First-principles data

Zn3SSeTe (space group Imm2) / MACE-MPA-0 (machine-learned potential) / arithmetic mean of the Voigt and Reuss shear moduli 22.44 GPa / VRH Young's modulus 58.88 GPa / Poisson's ratio (Voigt–Reuss–Hill average) 0.312 / longitudinal sound speed in the polycrystalline material 4.085 km s⁻¹ / transverse sound velocity vt of the polycrystalline aggregate 2.135 km s⁻¹ / Debye temperature from elastic wave velocities 245.0 K
15R-SiC (space group R3m) / PBEsol / me* 0.34 m₀; vs observed: electron mass = 1 m_e (15R)
RaP2O6 (space group P-31m, no. 162) / SCAN / calculated minimum direct energy gap 5.226 eV
Ti4MoN5 (space group I4/mmm, no. 139) / SevenNet-0 (machine-learned potential) / volume per atom 9.7 Å3/atom
Bi5InCa2 (space group I4/mmm, no. 139) / PBEsol / volume per atom 29.1 Å3/atom
CuCaSrO2F2 (space group Cmcm, no. 63) / PBEsol / Debye temperature from elastic wave velocities 468.6 K
NiMgO2 (space group Pmmm, no. 47) / HLE16 / maximum local spin moment 1.313 μ_B
Sr2Ba2SiGeS8 (space group Pm, no. 6) / PBEsol / ΔEf -1.58 eV per atom
Be4Cd2Se3S3 (space group P1, no. 1) / r2SCAN (remark: doubtful) / me* 0.29 m₀
Na2Cs4SbP (space group P-6m2, no. 187) / r2SCAN (remark: doubtful) / harmonic mean of the directional hole effective masses 2.688 m₀
RhV3Hf2 (space group R-3m, no. 166), under biaxial strain of +1% in the (0001) plane, other dimensions fixed / r2SCAN / mean nearest-neighbor separation 2.741 Å / shortest bond length from Hf to its first coordination sphere 3.039 Å / longest Hf–neighbour distance in the first coordination sphere 3.176 Å
Mg3Al2P4 (space group C2/c), at 6 GPa / PBEsol / median energy of optical excitations 4.285 eV